{"compound": "clean GaN(10-10), strained by −3.0% in its plane", "system": "neutral O atom on N's site, 1.24 nm² cell", "method": "RPBE//r2SCAN+rVV10", "remark": "r2SCAN+rVV10 missed its lab check; the dopant has lost some of that site's bonds; the reference has a trapped carrier, so it depends on that one's depth", "ΔE_seg(L6→L3), negative for favourable segregation [eV]": -0.64}